With TASK, we obtain for an N vacancy near the interface of Si3N4 on Si(111) (2.9 Å into the amorphous Si3N4 from interface 2, at a site bonded to 3 Si) (remark: one site in one model; includes a wider rearrangement of the stack; the same calculation in HSE06 missed its lab check) a spacing of the (q/q−1) and (q+1/q) charge transition levels, U_eff = ε(q/q−1) − ε(q+1/q), at q = 0 of -2.44 eV. Calculations on near-interfacial H_i defect in an a-Al₂O₃/a-InGaZnO₄ stack (2.1 Å deep in the amorphous InGaZnO₄ measured from interface #1, number of bonds: 1 to O for charge +1 e, 1 to Zn for charge -1 e) with HSE06 (remark: one site in one model; this method missed its lab check) yield a spacing of the (q/q−1) and (q+1/q) charge transition levels, U_eff = ε(q/q−1) − ε(q+1/q), at q = 0 of -4.36 eV. Calculations on N_O in amorphous In-Ga-Zn-O (In:Ga:Zn = 2:1:1) (at the oxygen site bound to gallium at 1.83 and 1.84 Å and to zinc at 2.03 Å before defect formation) with HSE06 (relaxed in HSE06) (remark: a learned potential made the glass; not checked against measurements, and a related check on crystals missed; one site in one model) yield an effective U of the defect of -0.24 eV. Calculations on oxygen interstitial (O_i) in amorphous In-Ga oxide with In:Ga = 1:1 (at a site where it rests at charge 0 as a peroxide ion, with O bonded to Ga at 1.92 Å, Ga at 2.08 Å, In at 2.56 Å, and O bonded to Ga at 2.07 Å, In at 2.12 Å) with DD-PBE0 (remark: a learned potential made the glass; not checked against measurements, and a related check on crystals missed; a single hole may be bound too weakly; one site in one model) yield an effective U of the defect of -0.34 eV. Calculations on N_O in a-InGaZnO₄ (at an O site originally bonded to Ga at 1.88 Å, Zn at 2.06 Å, Ga at 2.15 Å, In at 2.18 Å) with HSE06 (relaxed in HSE06) (remark: a learned potential made the glass; not checked against measurements, and a related check on crystals missed; one site in one model; may include the glass's own relaxation; includes a lasting rearrangement of the glass) yield an effective U of the defect of 0.00 eV. Calculations on substitutional N on the O site in amorphous Ga-Zn-O (Ga:Zn = 2:1) (at the oxygen site bound to gallium at 1.81 and 1.88 Å and to zinc at 1.99 Å before defect formation) with HSE06 (remark: a learned potential made the glass; not checked against measurements, and a related check on crystals missed; a single hole may be bound too weakly; one site in one model) yield an effective U of the defect of 0.67 eV. With HSE06 (relaxed in HSE06), we obtain for a hole-induced peroxide defect in amorphous Ga₂O₃ (self-trapped holes, net charge +2) (on atoms at most a few Å from an O site at the VB maximum, starting Ga–O bond distances 1.87/1.98/2.07 Å) (remark: a learned potential made the glass; not checked against measurements, and a related check on crystals missed; one site in one model) an effective U of the defect of -0.43 eV. With TASK, we obtain for an O vacancy near the interface of monoclinic HfO₂(001) on amorphous SiO₂ (within a-SiO₂, 3.4 Å beyond interface 1, first shell of 2 Si) (remark: one site in one model; the same calculation in HSE06 missed its lab check) a spacing of the (q/q−1) and (q+1/q) charge transition levels, U_eff = ε(q/q−1) − ε(q+1/q), at q = +1 of -1.06 eV, a spacing of the (q/q−1) and (q+1/q) charge transition levels, U_eff = ε(q/q−1) − ε(q+1/q), at q = 0 of 4.84 eV and a spacing of the (q/q−1) and (q+1/q) charge transition levels, U_eff = ε(q/q−1) − ε(q+1/q), at q = -1 of -0.05 eV. With DD-PBE0, we obtain for N_O in amorphous In-Ga-Zn-O (In:Ga:Zn = 5:1:3) (original O-site coordination: 1 Zn + 3 In at 2.10, 2.10, 2.12 and 2.33 Å, respectively) (remark: a learned potential made the glass; not checked against measurements, and a related check on crystals missed; a single hole may be bound too weakly; one site in one model) an effective U of the defect of -0.03 eV. Calculations on O interstitial in amorphous In-Ga-Zn-O (In:Ga:Zn = 2:3:1) (site forming a peroxide in charge state 0, one O bonded to Ga (1.89 Å) and In (2.37 Å), the other to Ga (1.94 Å) and In (2.20 Å)) with HSE06 (remark: a learned potential made the glass; not checked against measurements, and a related check on crystals missed; a single hole may be bound too weakly; one site in one model) yield an effective U of the defect of -0.80 eV. Calculations on amorphous In-Zn-O (In:Zn = 5:1) containing one interstitial O₂ molecule (at a site beside a void where it rests at charge 0 as a triplet O2 molecule, with O bonded to In at 2.37 Å, In at 2.44 Å, and O bonded to no metal) with HSE06 (remark: a learned potential made the glass; not checked against measurements, and a related check on crystals missed; one site in one model; includes a lasting rearrangement of the glass) yield an effective U of the defect of 0.63 eV. With HSE06, we obtain for Ga on As's site near the interface of pseudomorphic Al0.25Ga0.75As on GaAs(001) (4.9 Å from interface 1 on the Al₀.₂₅Ga₀.₇₅As side, at a site with 1 Al and 3 Ga nearest neighbours) (remark: one site in one model; this method missed its lab check) a spacing of the (q/q−1) and (q+1/q) charge transition levels, U_eff = ε(q/q−1) − ε(q+1/q), at q = 0 of 0.38 eV and a spacing of the (q/q−1) and (q+1/q) charge transition levels, U_eff = ε(q/q−1) − ε(q+1/q), at q = -1 of 0.37 eV. Calculations on an N vacancy near the Si₃N₄/Al₀.₂₅Ga₀.₇₅N interface, polar faces of Al₀.₂₅Ga₀.₇₅N (N-face (0001̄) Al₀.₂₅Ga₀.₇₅N/a-Si₃N₄ interface 2, site 5.3 Å into the Si₃N₄, bonded to 3 Si) with HISS (remark: one site in one model; includes a wider rearrangement of the stack; not converged with the cell's size; the same calculation in HSE06 missed its lab check) yield a spacing of the (q/q−1) and (q+1/q) charge transition levels, U_eff = ε(q/q−1) − ε(q+1/q), at q = +2 of -0.15 eV. Calculations on a V_O centre in the near-interface region of the Al₂O₃/4H-SiC(0001) system (a-Al₂O₃/4H-SiC(0001̄) C-face, interface 2, 1.8 Å into the a-Al₂O₃, site bonded to 3 Al) with TASK (remark: one site in one model; includes a wider rearrangement of the stack; not converged with the cell's size; a lower structure may be missing; the same calculation in HSE06 missed its lab check) yield a spacing of the (q/q−1) and (q+1/q) charge transition levels, U_eff = ε(q/q−1) − ε(q+1/q), at q = +1 of 0.07 eV. Calculations on oxygen interstitial (O_i) in amorphous In-Zn oxide with In:Zn = 1:3 (at a site where it rests at charge 0 as a peroxide ion, with O bonded to Zn at 2.12 Å, In at 2.16 Å, and O bonded to Zn at 1.99 Å, Zn at 2.04 Å, Zn at 2.13 Å) with HISS (remark: a learned potential made the glass; not checked against measurements, and a related check on crystals missed; a single hole may be bound too weakly; one site in one model) yield an effective U of the defect of -0.66 eV. With TASK, we obtain for near-interfacial H_i defect in an a-Al₂O₃/a-InGa₃Zn₂O₈ stack (on the a-InGa₃Zn₂O₈ side, 4.0 Å from interface 1, bonds: 1 O at charge +1, 1 Ga and 1 Zn at charge -1) (remark: one site in one model; includes a wider rearrangement of the stack; the same calculation in HSE06 missed its lab check) a spacing of the (q/q−1) and (q+1/q) charge transition levels, U_eff = ε(q/q−1) − ε(q+1/q), at q = 0 of -5.22 eV.